DFT results

DFT (LDA) predicts that the tetragonal NiRuSc$_{2}$ (110) surface (space group P4/mmm) (film 11.2 angstroms in thickness) has an E$_{vac}$ − E$_{F}$ of 3.70 eV. DFT-r2SCAN predicts that the orthorhombic O$_{4}$VW (100) surface (space group Pmn2$_{1}$) (film 7.0 angstroms in thickness) has an E$_{vac}$ − E$_{F}$ of 4.17 eV. r²SCAN+D3(BJ) gives the monoclinic Ta$_{5}$Ti (100) surface (space group P2$_{1}$/m) (film 10.7 angstroms in thickness) an E$_{vac}$ − E$_{F}$ of 3.90 eV. DFT-r2SCAN predicts that the cubic AgZn$_{2}$Zr (110) surface (space group Fm$\bar{3}$m) (film 6.8 angstroms in thickness) has an E$_{vac}$ − E$_{F}$ of 4.30 eV. DFT-PBEsol gives the tetragonal Ge$_{2}$NbTa$_{2}$ (100) surface (space group P4/mbm) (film 6.8 angstroms in thickness) an E$_{vac}$ − E$_{F}$ of 4.52 eV. SCAN+rVV10 gives a two-dimensional crystal of monoclinic Hf$_{2}$Se$_{4}$TaTe$_{2}$ (space group C2/m) (1-layer slab) an E$_{vac}$ − E$_{F}$ of 4.83 eV. DFT-HSE06 gives the tetragonal C$_{2}$Ge$_{7}$Sn (100) surface (space group I$\bar{4}$m2) (film 3.7 angstroms in thickness) (remark: doubtful) an E$_{vac}$ − E$_{F}$ of 4.13 eV. r²SCAN+rVV10 predicts that the (10-10) surface of Ti2Al (space group P63/mmc) (11.7 Å film) has an E$_{vac}$ − E$_{F}$ of 4.02 eV. DFT (LDA) gives a (100) film of Ag5Al3 (about 9 Å thick ({103} on the underlying tetragonal axes), with Au for the outermost Ag) an E$_{vac}$ − E$_{F}$ of 4.66 eV. DFT-PBEsol gives the monoclinic GeHgSe (100) surface (space group P2$_{1}$/m) (film 15.7 angstroms in thickness) an E$_{vac}$ − E$_{F}$ of 4.23 eV. r²SCAN+rVV10+SOC gives the (10-10) surface of HfZr2C3 (space group P-3m1) (5.7 Å film) an E$_{vac}$ − E$_{F}$ of 3.82 eV. DFT (LDA) gives the orthorhombic GaMgRu (100) surface (space group Amm2) (film 6.3 angstroms in thickness) an E$_{vac}$ − E$_{F}$ of 4.53 eV. r²SCAN+SOC predicts that the (100) surface of IrPd3 (space group I4/mmm) (5.8 Å film) has an E$_{vac}$ − E$_{F}$ of 5.12 eV. DFT-r2SCAN gives the monoclinic Ag$_{8}$MgSn$_{2}$ (001) surface (space group C2/m) (film 12.7 angstroms in thickness) an E$_{vac}$ − E$_{F}$ of 4.27 eV. mBEEF predicts that a slab cut parallel to the (101) plane of Rh$_{2}$SnY$_{3}$ (approximately 10 Å thick, indexed in the ordered unit cell, with Ir on the outermost Rh sites) has an E$_{vac}$ − E$_{F}$ of 3.39 eV. BEEF-vdW predicts that a (110) film of V2Mo (about 11 Å thick, with Si for the outermost V) has an E$_{vac}$ − E$_{F}$ of 4.42 eV.